{"compound": "Hf1 O2", "space_group": "Pca2_1, #29", "system": "(C(O)–H(i)) defect complex, charge 0, spin 1/2, on the O site with 3 Hf at a mean 2.10 Å, about C1 symmetry, nucleus: Hf with 6 O at 2.04 to 2.22 Å, 1 C at 2.29 Å and 1 H at 2.47 Å, 2.29 Å from the atom with the most spin", "method": "r2SCAN on HSE06 geometries", "remark": "this charge is never the stable one; the electron may be partly the host's own; the isotropic part lacks core polarization", "A_iso(¹⁷⁷Hf) [MHz]": 110, "¹⁷⁷Hf anisotropic hyperfine parameter b (A∥ = a + 2b) [MHz]": 14.4}